When BaCu [Pnma, orthorhombic] is calculated with r2SCAN, the imaginary part of the interband dielectric function at 3 eV is 5.0 and the imaginary part of the interband dielectric function at 5 eV is 2.0.
We ran r2SCAN on silver vanadium trioxide [P21/m, monoclinic] and found that its electron effective mass along b is 2.5 m0, its mn* at 9° to the bc-plane normal is 3.0 m0 and its me* at 9° from c is 5.2 m0.
We ran r2SCAN on Y2Zn6Al [C2/m, monoclinic] and found that its unscreened Drude plasma energy is 4.90 eV, its unscreened plasma energy (minimum over polarisation directions) is 4.44 eV, its ħω of the lowest plasmon is 13.40 eV, its negative of the ratio of the real to the imaginary part of the permittivity at 633 nm is 0.24, its solar absorptance of an opaque sample is 35 % and its visible light transmission (VLT) through a 10 nm film is 24 %.
When Na4CrV3O8 [C2/m, monoclinic] is calculated with r²SCAN+U, the enthalpy of formation is -2.32 eV atom⁻¹.
We ran r²SCAN+rVV10 on C18H32N4O4 [P-1, triclinic] and found that its C44 is 7.5 GPa, its C55 is 6.3 GPa, its C66 is 10.3 GPa, its C14 is -3.9 GPa, its C15 is -2.1 GPa and its C16 is 2.7 GPa.
When Pd3Zn4 [R-3m, rhombohedral] is calculated with r2SCAN, the number of electrons in occupied 4d states per Pd atom is 9.6, the occupied Pd 4d band centre relative to EF is -3.27 eV, the number of electrons in occupied 3d states per Zn atom is 10 and the occupied Zn 3d band centre relative to EF is -7.31 eV.
When Mg8Sn2Bi [C2/m] is calculated with r2SCAN, the C44 is 18.6 GPa, the C55 is 14.5 GPa, the C66 is 18.5 GPa, the C15 is -1.8 GPa, the C25 is -7.1 GPa and the C35 is -2.8 GPa.
When Ca3MgP [P21/m, monoclinic] is calculated with r²SCAN+rVV10, the saturation magnetization is 0.031 T and the spin polarization of the density of states at the Fermi level is -8 %.
When MgInBr3 [Pnma, orthorhombic] is calculated with r²SCAN+rVV10, the n-type DOS effective mass is 1.4 m0, the CB effective density of states at 300 K is 4.3e+19 per cm³, the E_CB2 − E_CB1 is 0.00 eV, the hole effective mass mh* is 1.1 m0, the density-of-states mass md* for holes is 1.9 m0 and the valence-band effective DOS at 300 K is 6.8e+19 per cm³.
We ran r2SCAN on Y3Sc2 [R-3m] and found that its density of states at the Fermi energy is 1.12 per eV per atom.
We ran r²SCAN + SOC on C12H18Br4 [Cc, monoclinic] and found that its SOC-induced valence-band spin splitting is 10 meV, its valence-band spin-splitting constant is 0.08 eV Å and its conduction-band spin splitting Δc is 6 meV.
We ran r2SCAN on SrLaIn [P3m1] and found that its imaginary part of the interband dielectric function at 3 eV is 8.4 and its imaginary part of the interband dielectric function at 5 eV is 4.0.
We ran r2SCAN on Ir2Al3 [P-3m1] and found that its worst-axis ρ0λ is 13.0 ×10⁻¹⁶ Ω m².
We ran r²SCAN+rVV10 on La5Ge2Sb2 [Cmce] and found that its saturation magnetization is 0.030 T and its spin polarization of the density of states at the Fermi level is 29 %.
We ran r²SCAN+U on CsTi3F9 [C2/m] and found that its plasma energy is 1.17 eV, its root mean square (RMS) electron velocity on the Fermi surface is 1.87 ×10⁵ m/s, its ρλ is 70.7 ×10⁻¹⁶ Ω m², its minimum plasma frequency is 0.33 eV, its Drude plasma energy (maximum over directions) is 1.87 eV and its ρλ along the most favorable axis is 29.0 ×10⁻¹⁶ Ω m².
When ordered Ba3BiAs0.5P0.5 [P21/c, monoclinic] is calculated with r²SCAN+rVV10, the distance between the nearest barium and phosphorus atoms is 3.14 Å, the distance between the nearest barium and arsenic atoms is 3.20 Å and the distance between the nearest barium and bismuth atoms is 3.53 Å.